{"compound": "otherwise H-covered 3C-SiC(001)-2×1", "system": "reaction SiH2Cl2(g) → SiHCl2* + H* (dissociative adsorption) at the two atoms of one dimer (bare Si and bare Si), 1.52 nm² cell", "method": "transition-state theory on HSE06-D3(BJ)//r²SCAN+rVV10", "remark": "r2SCAN+rVV10 missed its lab check on barriers; a barrierless path may exist", "log10 of the rate in s⁻¹ per unoccupied site for gas-phase reactant at 1 Torr crossing the barrier at 1100 °C": 3.4, "log10 of the rate in s⁻¹ per unoccupied site for gas-phase reactant at 1 Torr crossing the barrier at 1350 °C": 3.2, "log10 of the rate in s⁻¹ per unoccupied site for gas-phase reactant at 1 Torr crossing the barrier at 1600 °C": 3.0, "common logarithm of the rate constant in s⁻¹ for the adsorbed reactant to cross the barrier at 1100 °C": 11.9, "common logarithm of the rate constant in s⁻¹ for the adsorbed reactant to cross the barrier at 1350 °C": 12.0, "common logarithm of the rate constant in s⁻¹ for the adsorbed reactant to cross the barrier at 1600 °C": 12.0}
{"compound": "OH-covered a-SiO2 with 4.1 OH sites per nm²", "system": "reaction (O)2Zr(C5H5)(NMe2)* + H2O → (O)2Zr(C5H5)(OH)* + HNMe2 (co-reactant's ligand exchange; following O-H* + ZrCp(NMe2)3 → O-Zr(C5H5)(NMe2)2* + HNMe2 and then O-H* + O-Zr(C5H5)(NMe2)2* → (O)2Zr(C5H5)(NMe2)* + HNMe2; the grafted Zr is bonded to two O of the surface), periodic cell with a 1.45 nm² cross section", "method": "transition-state theory on r²SCAN+rVV10", "remark": "this method missed its lab check on barriers; a higher saddle may lie on the way; one patch of a glass that a learned potential made; the reference surface relaxed to a lower form", "log10 of the gas-surface reaction rate per available site (s⁻¹) at a reactant partial pressure of 1 Torr and 100 °C": 3.5, "log10 of the gas-surface reaction rate per available site (s⁻¹) at a reactant partial pressure of 1 Torr and 200 °C": 3.2, "log10 of the gas-surface reaction rate per available site (s⁻¹) at a reactant partial pressure of 1 Torr and 300 °C": 2.9, "log10 of the gas-surface reaction rate per available site (s⁻¹) at a reactant partial pressure of 1 Torr and 400 °C": 2.8, "lg(k/s⁻¹) for passage over the barrier from the adsorbed state at 100 °C": 4.1, "lg(k/s⁻¹) for passage over the barrier from the adsorbed state at 200 °C": 5.5}
{"compound": "fluorinated (0001)-oriented alpha-phase Al2O3, fluorine areal density 10.2×10¹⁴ cm⁻²", "system": "ligand transfer F* + SiCl(CH3)3 → Cl* + SiF(CH3)3, which hands Cl to a top Al atom (originally bonded to 2 O and 2 F), lateral cell area of 1.37 nm²", "method": "transition-state theory on HSE06-D3(BJ)//r²SCAN+rVV10", "remark": "r2SCAN+rVV10 missed its lab check on barriers; the products lie above the transition state; the starting site has a lower form", "base-10 logarithm of the forward rate per unoccupied site in s⁻¹, from the gas at 1 Torr, 150 °C": 3.8, "base-10 logarithm of the forward rate per unoccupied site in s⁻¹, from the gas at 1 Torr, 250 °C": 3.1, "base-10 logarithm of the forward rate per unoccupied site in s⁻¹, from the gas at 1 Torr, 350 °C": 2.7, "lg(k/s⁻¹) at 150 °C, reactant already adsorbed": 6.2, "lg(k/s⁻¹) at 250 °C, reactant already adsorbed": 7.3, "lg(k/s⁻¹) at 350 °C, reactant already adsorbed": 8.1}
{"compound": "fluorinated monoclinic ZrO2(-111), with 18.0 F per nm²", "system": "ligand transfer F* + SiCl3(CH3) → Cl* + SiFCl2(CH3), which hands Cl to a top Zr atom (originally bonded to 5 F and 3 O), 1.33 nm² cell", "method": "transition-state theory on ωB97M-V//r²SCAN+rVV10", "remark": "r2SCAN+rVV10 missed its lab check on barriers; a higher saddle may lie on the way; the starting site has a lower form; the surface is metastable, as it has a lower form", "base-10 logarithm of the forward rate per unoccupied site in s⁻¹, from the gas at 1 Torr, 150 °C": -2.8, "base-10 logarithm of the forward rate per unoccupied site in s⁻¹, from the gas at 1 Torr, 250 °C": -2.2, "base-10 logarithm of the forward rate per unoccupied site in s⁻¹, from the gas at 1 Torr, 350 °C": -1.8, "lg(k/s⁻¹) at 150 °C, reactant already adsorbed": 2.5, "lg(k/s⁻¹) at 250 °C, reactant already adsorbed": 4.2, "lg(k/s⁻¹) at 350 °C, reactant already adsorbed": 5.3}
{"compound": "β-Si3N4(0001) at surface densities of 6.0 F nm⁻² and 6.0 NH nm⁻²", "system": "etch step (*N)SiF3 + H2O(g) → *NH + SiF3(OH)(g) (H2O breaking the last Si-N back bond; once the site has reacted with 2 HF), periodic slab with a lateral area of 1.50 nm²", "method": "transition-state theory on RPBE//r²SCAN+rVV10", "remark": "r2SCAN+rVV10 missed its lab check on barriers", "log10 of the forward rate per vacant site (s⁻¹) from the gas at a reactant partial pressure of 1 Torr and 25 °C": -20.4, "log10 of the forward rate per vacant site (s⁻¹) from the gas at a reactant partial pressure of 1 Torr and 250 °C": -10.9, "log10 of the forward rate per vacant site (s⁻¹) from the gas at a reactant partial pressure of 1 Torr and 600 °C": -5.7}
{"compound": "otherwise H-covered Si(001)-2×1", "system": "reaction GeH3SiH3(g) → GeH3* + SiH3* (dissociative adsorption) at neighbouring atoms of two dimers in one row (bare Si and bare Si), 2.36 nm² cell", "method": "transition-state theory on r²SCAN+rVV10", "remark": "this method missed its lab check on barriers", "log10 of the rate in s⁻¹ per unoccupied site for gas-phase reactant at 1 Torr crossing the barrier at 400 °C": 2.1, "log10 of the rate in s⁻¹ per unoccupied site for gas-phase reactant at 1 Torr crossing the barrier at 600 °C": 1.9, "log10 of the rate in s⁻¹ per unoccupied site for gas-phase reactant at 1 Torr crossing the barrier at 800 °C": 1.9, "log10 of the rate in s⁻¹ per unoccupied site for gas-phase reactant at 1 Torr crossing the barrier at 1000 °C": 1.8, "common logarithm of the rate constant in s⁻¹ for the adsorbed reactant to cross the barrier at 400 °C": 10.6, "common logarithm of the rate constant in s⁻¹ for the adsorbed reactant to cross the barrier at 600 °C": 10.9}
{"compound": "clean GaAs(001)-(2×4)β2", "system": "reaction Sb(CH3)3(g) → Sb(CH3)2* + CH3* (dissociative adsorption; Sb(CH3)2 goes to the As atom and CH3 to the Ga atom) at a threefold atom at the trench's edge and the dimer atom that it bears (bare Ga and bare As), 2.55 nm² slab cell", "method": "transition-state theory on rev-vdW-DF2//r²SCAN+rVV10", "remark": "r2SCAN+rVV10 missed its lab check on barriers; a higher saddle may lie on the way; a lower path may exist", "log10 of the rate in s⁻¹ per unoccupied site for gas-phase reactant at 1 Torr crossing the barrier at 400 °C": -5.3, "log10 of the rate in s⁻¹ per unoccupied site for gas-phase reactant at 1 Torr crossing the barrier at 550 °C": -4.2, "log10 of the rate in s⁻¹ per unoccupied site for gas-phase reactant at 1 Torr crossing the barrier at 700 °C": -3.5, "common logarithm of the rate constant in s⁻¹ for the adsorbed reactant to cross the barrier at 400 °C": 0.1, "common logarithm of the rate constant in s⁻¹ for the adsorbed reactant to cross the barrier at 550 °C": 2.3, "common logarithm of the rate constant in s⁻¹ for the adsorbed reactant to cross the barrier at 700 °C": 3.8}
{"compound": "pristine InP(110) surface", "system": "reaction H2O → OH* + H* (dissociative adsorption), 1.47 nm² slab cell", "method": "transition-state theory on ωB97M-V//r²SCAN+rVV10", "remark": "r2SCAN+rVV10 missed its lab check on barriers", "log10 of the rate in s⁻¹ per unoccupied site for gas-phase reactant at 1 Torr crossing the barrier at 200 °C": -3.6, "log10 of the rate in s⁻¹ per unoccupied site for gas-phase reactant at 1 Torr crossing the barrier at 300 °C": -2.5, "log10 of the rate in s⁻¹ per unoccupied site for gas-phase reactant at 1 Torr crossing the barrier at 400 °C": -1.8, "common logarithm of the rate constant in s⁻¹ for the adsorbed reactant to cross the barrier at 100 °C": -6.5, "common logarithm of the rate constant in s⁻¹ for the adsorbed reactant to cross the barrier at 200 °C": -2.4, "common logarithm of the rate constant in s⁻¹ for the adsorbed reactant to cross the barrier at 300 °C": 0.2}
{"compound": "fluorinated anatase TiO2(101), with 5.2 terminal F and 5.2 bridging F per nm²", "system": "etch step *TiF + HCl(g) → *TiF-Cl + H (on 1 O), where Cl is shared with Ti (HCl splitting its H-Cl bond), at a site with one Ti that starts bonded to O at 1.86, O at 1.93, O at 1.93, O at 1.96, O at 2.00 and F at 1.98 Å, 1.16 nm² cell", "method": "transition-state theory on HSE06-D3(BJ)//r²SCAN+rVV10", "remark": "not checked against measurements; a lower path may exist", "log10 of the forward rate per vacant site (s⁻¹) from the gas at a reactant partial pressure of 1 Torr and 25 °C": -31.9, "log10 of the forward rate per vacant site (s⁻¹) from the gas at a reactant partial pressure of 1 Torr and 250 °C": -17.3, "log10 of the forward rate per vacant site (s⁻¹) from the gas at a reactant partial pressure of 1 Torr and 600 °C": -9.5, "log10 of the rate constant in s⁻¹ for passage from the adsorbed state through the TS at 25 °C": -26.3, "log10 of the rate constant in s⁻¹ for passage from the adsorbed state through the TS at 250 °C": -10.4}
{"compound": "hexagonal BN, one layer thick", "system": "reaction NH3 → NH2* + H* (dissociative adsorption), periodic cell with a 1.35 nm² cross section", "method": "transition-state theory on rev-vdW-DF2//r²SCAN+rVV10", "remark": "r2SCAN+rVV10 missed its lab check on barriers", "log10 of the gas-surface reaction rate per available site (s⁻¹) at a reactant partial pressure of 1 Torr and 100 °C": -18.8, "log10 of the gas-surface reaction rate per available site (s⁻¹) at a reactant partial pressure of 1 Torr and 200 °C": -14.4, "log10 of the gas-surface reaction rate per available site (s⁻¹) at a reactant partial pressure of 1 Torr and 300 °C": -11.6, "log10 of the gas-surface reaction rate per available site (s⁻¹) at a reactant partial pressure of 1 Torr and 400 °C": -9.6, "lg(k/s⁻¹) for passage over the barrier from the adsorbed state at 100 °C": -12.9}
{"compound": "2×1-reconstructed H-terminated diamond (001)", "system": "reaction NH2(g) + H* → NH3(g) (abstraction by a radical) at a surface C atom, 1.01 nm² slab cell", "method": "transition-state theory on HSE06-D3(BJ)//r²SCAN+rVV10", "remark": "r2SCAN+rVV10 missed its lab check on barriers", "log10 of the rate in s⁻¹ per unoccupied site for gas-phase reactant at 1 Torr crossing the barrier at 700 °C": 3.1, "log10 of the rate in s⁻¹ per unoccupied site for gas-phase reactant at 1 Torr crossing the barrier at 900 °C": 3.3, "log10 of the rate in s⁻¹ per unoccupied site for gas-phase reactant at 1 Torr crossing the barrier at 1100 °C": 3.5}
{"compound": "otherwise H-covered Ge(001)-2×1", "system": "reaction GeH3SiH3(g) → GeH2SiH3* + H* (dissociative adsorption) at the two atoms of one dimer (bare Ge and bare Ge), 2.56 nm² cell", "method": "transition-state theory on HSE06-D3(BJ)//r²SCAN+rVV10", "remark": "r2SCAN+rVV10 missed its lab check on barriers", "log10 of the rate in s⁻¹ per unoccupied site for gas-phase reactant at 1 Torr crossing the barrier at 300 °C": 2.1, "log10 of the rate in s⁻¹ per unoccupied site for gas-phase reactant at 1 Torr crossing the barrier at 400 °C": 2.0, "log10 of the rate in s⁻¹ per unoccupied site for gas-phase reactant at 1 Torr crossing the barrier at 500 °C": 1.9, "common logarithm of the rate constant in s⁻¹ for the adsorbed reactant to cross the barrier at 300 °C": 7.4, "common logarithm of the rate constant in s⁻¹ for the adsorbed reactant to cross the barrier at 400 °C": 8.1, "common logarithm of the rate constant in s⁻¹ for the adsorbed reactant to cross the barrier at 500 °C": 8.7}
{"compound": "clean GaSb(110)", "system": "etch step *GaF + HF(g) → *GaF-F + H (on 1 Sb), where F is shared with Ga (HF splitting its H-F bond; once the site has reacted with 1 HF), periodic slab with a lateral area of 1.58 nm²", "method": "transition-state theory on RPBE//r²SCAN+rVV10", "remark": "not checked against measurements", "log10 of the forward rate per vacant site (s⁻¹) from the gas at a reactant partial pressure of 1 Torr and 250 °C": -0.6, "log10 of the forward rate per vacant site (s⁻¹) from the gas at a reactant partial pressure of 1 Torr and 600 °C": 0.7, "log10 of the rate constant in s⁻¹ for passage from the adsorbed state through the TS at 25 °C": 1.7, "log10 of the rate constant in s⁻¹ for passage from the adsorbed state through the TS at 250 °C": 6.5, "log10 of the rate constant in s⁻¹ for passage from the adsorbed state through the TS at 600 °C": 9.1}
{"compound": "H-covered AlN(0001)-(2×2) surface with N adatoms", "system": "reaction GeH4(g) + H* → GeH3* + H2(g) (exchange with a surface group; the molecule's H atom bonds to the surface group's H atom, and the rest of the molecule stays on the surface) at a surface N adatom, 1.00 nm² slab cell", "method": "transition-state theory on ωB97M-V//r²SCAN+rVV10", "remark": "not checked against measurements", "log10 of the rate in s⁻¹ per unoccupied site for gas-phase reactant at 1 Torr crossing the barrier at 1100 °C": -7.0, "log10 of the rate in s⁻¹ per unoccupied site for gas-phase reactant at 1 Torr crossing the barrier at 1350 °C": -5.3, "log10 of the rate in s⁻¹ per unoccupied site for gas-phase reactant at 1 Torr crossing the barrier at 1600 °C": -4.1}
{"compound": "hydroxylated m-HfO2(-111) (2.3 terminal OH nm⁻², 2.3 bridging OH nm⁻²)", "system": "reaction O-ZnEt* + H2O → O-Zn(OH)* + C2H6 (co-reactant's ligand exchange; following O-H* + ZnEt2 → O-ZnEt* + C2H6; the grafted Zn is bonded to one O and one OH of the surface), 1.31 nm² slab cell", "method": "transition-state theory on HSE06-D3(BJ)//r²SCAN+rVV10", "remark": "r2SCAN+rVV10 missed its lab check on barriers; a higher saddle may lie on the way", "log10 of the rate in s⁻¹ per unoccupied site for gas-phase reactant at 1 Torr crossing the barrier at 300 °C": 4.2, "log10 of the rate in s⁻¹ per unoccupied site for gas-phase reactant at 1 Torr crossing the barrier at 400 °C": 3.9, "common logarithm of the rate constant in s⁻¹ for the adsorbed reactant to cross the barrier at 100 °C": 0.2, "common logarithm of the rate constant in s⁻¹ for the adsorbed reactant to cross the barrier at 200 °C": 3.0, "common logarithm of the rate constant in s⁻¹ for the adsorbed reactant to cross the barrier at 300 °C": 4.8, "common logarithm of the rate constant in s⁻¹ for the adsorbed reactant to cross the barrier at 400 °C": 6.0}
{"compound": "otherwise hydrogen-terminated Ge(001) 2x1 surface", "system": "reaction Si3H8(g) → Si2H5* + SiH3* (dissociative adsorption; Si2H5 goes to the Ge atom and SiH3 to the Sn atom) at the two atoms of one dimer (bare Ge and bare Sn), 2.56 nm² slab cell", "method": "transition-state theory on HSE06-D3(BJ)//r²SCAN+rVV10 with a ωB97M-V cluster correction", "remark": "r2SCAN+rVV10 missed its lab check on barriers; one fragment hasn't reached its own site", "log10 of the rate in s⁻¹ per unoccupied site for gas-phase reactant at 1 Torr crossing the barrier at 300 °C": 2.8, "log10 of the rate in s⁻¹ per unoccupied site for gas-phase reactant at 1 Torr crossing the barrier at 400 °C": 2.4, "log10 of the rate in s⁻¹ per unoccupied site for gas-phase reactant at 1 Torr crossing the barrier at 500 °C": 2.2, "common logarithm of the rate constant in s⁻¹ for the adsorbed reactant to cross the barrier at 300 °C": 8.6, "common logarithm of the rate constant in s⁻¹ for the adsorbed reactant to cross the barrier at 400 °C": 9.1, "common logarithm of the rate constant in s⁻¹ for the adsorbed reactant to cross the barrier at 500 °C": 9.4}
{"compound": "β-Ga2O3(010), hydroxylated, terminal OH 5.8 nm⁻², bridging OH 5.8 nm⁻²", "system": "reaction O-GaEt2* + H2O2 → O-GaEt(OEt)* + H2O (oxidant's insertion; following O-H* + GaEt3 → O-GaEt2* + C2H6; the grafted Ga is bonded to one O and one OH of the surface), 1.37 nm² slab cell", "method": "transition-state theory on HSE06-D3(BJ)//r²SCAN+rVV10", "remark": "not checked against measurements; a higher saddle may lie on the way; a lower path may exist; a structure isn't fully relaxed; the barrier may be largely the molecule's release from another site", "log10 of the rate in s⁻¹ per unoccupied site for gas-phase reactant at 1 Torr crossing the barrier at 200 °C": -7.0, "log10 of the rate in s⁻¹ per unoccupied site for gas-phase reactant at 1 Torr crossing the barrier at 300 °C": -5.5, "log10 of the rate in s⁻¹ per unoccupied site for gas-phase reactant at 1 Torr crossing the barrier at 400 °C": -4.4, "common logarithm of the rate constant in s⁻¹ for the adsorbed reactant to cross the barrier at 100 °C": -9.4, "common logarithm of the rate constant in s⁻¹ for the adsorbed reactant to cross the barrier at 200 °C": -4.6, "common logarithm of the rate constant in s⁻¹ for the adsorbed reactant to cross the barrier at 300 °C": -1.5}
{"compound": "amorphous Si2N2O with NH2, OH and NH surface densities of 1.7, 3.4 and 3.4 nm⁻², respectively", "system": "etch step (*N)(*O)2Si(OH) + H2O(g) → (*O)2Si(OH)2 + *NH (H2O breaking the Si-N back bond), initial d(Si-O) = 1.62, 1.63, 1.63 Å and d(Si-N) = 1.71 Å at the reacting Si, 1.71 Å bond broken, cell area 1.18 nm²", "method": "transition-state theory on HSE06-D3(BJ)//r²SCAN+rVV10", "remark": "r2SCAN+rVV10 missed its lab check on barriers; a higher saddle may lie on the way; its edge-sharing tetrahedra may be unusually reactive; one patch of a glass that a learned potential made; one site of one small amorphous model; the surface is metastable, as it has a lower form", "log10 of the forward rate per vacant site (s⁻¹) from the gas at a reactant partial pressure of 1 Torr and 250 °C": -6.8, "log10 of the forward rate per vacant site (s⁻¹) from the gas at a reactant partial pressure of 1 Torr and 600 °C": -3.3, "log10 of the rate constant in s⁻¹ for passage from the adsorbed state through the TS at 25 °C": -16.5, "log10 of the rate constant in s⁻¹ for passage from the adsorbed state through the TS at 250 °C": -3.8, "log10 of the rate constant in s⁻¹ for passage from the adsorbed state through the TS at 600 °C": 2.9}
{"compound": "Ag(111) surface, no adsorbates or surface termination groups", "system": "reaction N2H4 → NHNH2* + H* (dissociative adsorption), 1.15 nm² slab cell", "method": "transition-state theory on rev-vdW-DF2//r²SCAN+rVV10", "remark": "r2SCAN+rVV10 missed its lab check on barriers", "log10 of the rate in s⁻¹ per unoccupied site for gas-phase reactant at 1 Torr crossing the barrier at 100 °C": -9.6, "log10 of the rate in s⁻¹ per unoccupied site for gas-phase reactant at 1 Torr crossing the barrier at 200 °C": -6.9, "log10 of the rate in s⁻¹ per unoccupied site for gas-phase reactant at 1 Torr crossing the barrier at 300 °C": -5.1, "log10 of the rate in s⁻¹ per unoccupied site for gas-phase reactant at 1 Torr crossing the barrier at 400 °C": -3.8, "common logarithm of the rate constant in s⁻¹ for the adsorbed reactant to cross the barrier at 100 °C": -6.4, "common logarithm of the rate constant in s⁻¹ for the adsorbed reactant to cross the barrier at 200 °C": -2.3}
{"compound": "amorphous GaF3 model", "system": "ligand transfer F* + SiHCl(CH3)2 → Cl* + SiHF(CH3)2, which hands Cl to a top Ga atom (originally bonded to 5 F), lateral cell area of 1.39 nm²", "method": "transition-state theory on rev-vdW-DF2//r²SCAN+rVV10", "remark": "r2SCAN+rVV10 missed its lab check on barriers; one site of one small amorphous model", "base-10 logarithm of the forward rate per unoccupied site in s⁻¹, from the gas at 1 Torr, 150 °C": 2.7, "base-10 logarithm of the forward rate per unoccupied site in s⁻¹, from the gas at 1 Torr, 250 °C": 2.3, "base-10 logarithm of the forward rate per unoccupied site in s⁻¹, from the gas at 1 Torr, 350 °C": 2.0, "lg(k/s⁻¹) at 150 °C, reactant already adsorbed": 9.3, "lg(k/s⁻¹) at 250 °C, reactant already adsorbed": 9.9, "lg(k/s⁻¹) at 350 °C, reactant already adsorbed": 10.3}
{"compound": "(11-20) face of alpha-AlF3", "system": "ligand transfer F* + SiCl4 → Cl* + SiFCl3, which hands Cl to a top Al atom (originally bonded to 5 F), lateral cell area of 1.39 nm²", "method": "transition-state theory on RPBE//r²SCAN+rVV10", "remark": "r2SCAN+rVV10 missed its lab check on barriers", "base-10 logarithm of the forward rate per unoccupied site in s⁻¹, from the gas at 1 Torr, 150 °C": -13.7, "base-10 logarithm of the forward rate per unoccupied site in s⁻¹, from the gas at 1 Torr, 250 °C": -11.1, "base-10 logarithm of the forward rate per unoccupied site in s⁻¹, from the gas at 1 Torr, 350 °C": -9.3}
{"compound": "pristine GaP(110) surface", "system": "etch step NF3(g) → F (on 1 Ga) + NF2 (on 1 P) (NF3 breaking its N-F bond), lateral cell area of 1.25 nm²", "method": "transition-state theory on RPBE//r²SCAN+rVV10", "remark": "not checked against measurements", "base-10 logarithm of the forward rate per unoccupied site in s⁻¹, from the gas at 1 Torr, 25 °C": -5.9, "base-10 logarithm of the forward rate per unoccupied site in s⁻¹, from the gas at 1 Torr, 250 °C": -2.3, "base-10 logarithm of the forward rate per unoccupied site in s⁻¹, from the gas at 1 Torr, 600 °C": -0.2}